Computed values

1. amorphous Al52Si48 oxide: r²SCAN (remark: a learned potential made the glass) ε(0) 5.96
2. amorphous SiAsTe (atomic ratio Si:As:Te = 6:35:59): r2SCAN with HSE06's shift (remark: a learned potential made the glass) real part of the refractive index at 1550 nm 4.250
3. amorphous Sn20.1In6.3Zn6.3Ga4.5O62.8: r2SCAN+rVV10 (remark: a learned potential made the glass) ρ 6.450 g/cc, elastic modulus (E) 123 GPa, average cation CN 5.50, average bond distance 2.058 Å, formation energy relative to the pure elements -1.76 eV per atom
4. amorphous GeTeSe (atomic ratio Ge:Te:Se = 20:74:6): r²SCAN (remark: a learned potential made the glass) ε(0) 25.6
5. amorphous Al65Si35 oxynitride with 39% N: r2SCAN+rVV10 (remark: a learned potential made the glass) ρ 3.028 g/cc, elastic modulus (E) 176 GPa, average cation CN 4.25, average bond distance 1.794 Å, formation energy relative to the pure elements -2.33 eV per atom
6. amorphous GaGeSiSe (atomic ratio Ga:Ge:Si:Se = 10:14:12:64): r2SCAN+rVV10 (remark: a learned potential made the glass) ρ 3.872 g/cc, elastic modulus (E) 16.8 GPa, mean coordination number 2.81, average bond distance 2.363 Å, formation energy relative to the pure elements -0.366 eV per atom
7. amorphous Ge17.7Zr15.7O66.7: r2SCAN+rVV10 (remark: a learned potential made the glass) ρ 4.701 g/cc, elastic modulus (E) 91.5 GPa, average cation CN 5.30, average bond distance 1.981 Å, formation energy relative to the pure elements -2.61 eV per atom
8. amorphous B–Si–O–N (21.2 at.% B, 18.8 at.% Si, 40.8 at.% O and 19.2 at.% N): r2SCAN with HSE06's shift (remark: a learned potential made the glass) calculated optical band gap (Tauc) 5.04 eV, real part of the refractive index at 633 nm 1.595
9. amorphous Ta23.3Hf6.2O70.5: r2SCAN+rVV10 (remark: a learned potential made the glass) ρ 7.881 g/cc, elastic modulus (E) 99.7 GPa, average cation CN 5.74, average bond distance 1.989 Å, formation energy relative to the pure elements -3.15 eV per atom
10. amorphous Zr56Hf44 oxynitride with 23% N: r²SCAN (remark: a learned potential made the glass) ε(0) 24.4
11. amorphous Zr31Hf28Al25Mg16 oxynitride with 28% N: r2SCAN with HSE06's shift (remark: a learned potential made the glass) calculated optical band gap (Tauc) 3.65 eV, real part of the refractive index at 633 nm 2.200
12. amorphous Si90B10 oxide: r²SCAN (remark: a learned potential made the glass) ε(0) 3.63